## Sn₂GeSeTe₂ in P3m1, #156, -0.5% biaxial strain in the (0001) plane
DFT (LDA) results
theoretical min. direct gap: 0.230 eV

## CoPd₃GeSi₃ in Pm, #6, at 8 GPa
DFT-PBE results
lattice parameter along the a axis: 5.550 Å
b lattice parameter: 3.303 Å
unit-cell parameter c: 6.076 Å
D_calc: 7.979 g/cc
average nearest-neighbour interatomic distance: 2.374 Å
smallest first-neighbour distance of cobalt: 2.291 Å

## Sr₂MnFeO₆ in P4/mmm, #123, +0.8% biaxial strain in the (100) plane
MACE-MPA-0 (machine-learned potential) results
cell volume per atom: 12.1 Å³ per atom

## SiO₂ (silicon(IV) oxide) in Ima2, #46, -3.6% biaxial strain in the (001) plane, other dimensions held
DFT-PBEsol results
strain energy per atom: 15.23 meV atom⁻¹
half-trace of the in-plane stress tensor (compression negative): -3.272 GPa

## Rb₂PbO₃ in Cmc2₁, #36, -2% biaxial strain in the (001) plane
DFT-PBE results
theoretical min. direct gap: 1.323 eV

## TaVO₅ in I4mm, #107
AM05 results
remark: doubtful: it includes the strain energy of another functional's geometry
formation energy from the elements: -2.41 eV atom⁻¹

## LaCuZr₂O₆ in P4/mmm, #123
DFT-PBEsol results
hole conductivity effective mass (directional harmonic mean): 3.028 m0

## ordered MoS₀.₅Se₀.₂₅Te₁.₂₅ in P3m1, #156
rev-vdW-DF2 results
incompressibility: 45 GPa